At the r2SCAN meta-GGA level, the $\mathrm{Ru_{Al}}$ defect in luzonite-type AlAs$_{4}$Ga$_{3}$ (alloy with an ordered atomic arrangement) (remark: the spin is unsure) shows a unpaired electrons (charge +1) of 0.0, a unpaired electrons (charge 0) of 1, a unpaired electrons (charge -2) of 3, a local moment on the Ru atom (charge 0, in its PAW sphere) of 0.54 μB and a local moment on the Ru atom (charge -2, in its PAW sphere) of 1.68 μB. According to r2SCAN meta-GGA, the $\mathrm{Ir_{Al}}$ defect in Al$_{3}$As$_{4}$In (space group P-43m) (alloy with an ordered atomic arrangement) (remark: the spin is unsure) has a unpaired electrons (charge +2) of 0.0, a unpaired electrons (charge +1) of 1 and a local moment on the Ir atom (charge +1, in its PAW sphere) of 0.44 μB.